DFT results

| Formula | Symmetry | Case | Theory | Remark | Result | experiment |
|---|---|---|---|---|---|---|
| intermetallic Fe₂Ni(110) slab | I4/mmm, No. 139 | 3.5 Å film | DFT (PBEsol) | - | E_surf 2.69 J/m^2 | - |
| intermetallic Cs₂Rb₂Au₇Sn₂ | R3m, No. 160 | - | PET-OMat-S (machine-learned potential) | - | cell volume per atom 32.4 Å³ per atom | - |
| Sb₃As | R3m, No. 160 | - | PW91 | doubtful: the cell and its end members may not have kept one structure | enthalpy of mixing ΔH_mix with respect to pure R3̄m antimony and R3̄m arsenic 7.966 meV atom⁻¹ | - |
| InGaSe₂ (indium gallium selenide) | R3m, No. 160 | - | PET-MAD-S 1.6+D3(BJ) (machine-learned potential) | without LO-TO splitting | top zone-centre optical mode 267 cm⁻¹ | - |
| SnPtS4 | C2/m | sheet, 1 layer | rev-vdW-DF2 | - | orientationally averaged effective hole mass (harmonic average) 0.481 m0 | - |
| orthorhombic platinum monosilicide | Pnma, No. 62 | - | DFT-LDA | - | D(E) averaged from about 0.4 eV below to about 0.4 eV above E_F 0.249 states/eV per atom | - |
| SnOS | P2₁3, No. 198 | - | DFT (PBEsol) | - | E_form -0.89 eV per atom | - |
| NaAgSc2Te4 | P4/mmm | - | PET-MAD-S 1.6 (machine-learned potential) | - | cell volume per atom 27.0 Å³ per atom | - |
| cubic aluminium antimonide(110) slab | - | 6.5 Å film | DFT (PBEsol) | - | workfunction 4.97 eV | work function = 4.86 eV (single crystal, (110) face, p-type, cleaved facet) |
| W₃MoSe₈ (tungsten molybdenum selenide) | Pmm2, No. 25 | neutral Mo on the Se site (site 1 of 4), 24-atom cell, from the pure elements | rev-vdW-DF2 | - | formation energy 4.97 eV | - |
| Hg₂AlIn₃Te₈ (mercury aluminum indium telluride) | C2, No. 5 | - | DFT (PBEsol) | - | E_form -0.28 eV per atom | - |
| α-sodium ferrite | R3̄m, No. 166 | O-site As, 1 in 14 | DFT (PBE) | not the ground state | unit-cell edge length a 3.132 angstrom; lattice parameter c 16.44 angstrom; doped-site bond distance d_avg, averaged over the 3 nearest neighbours 2.356 angstrom; atomic volume change ΔΩ/Ω_0 6.101 % | - |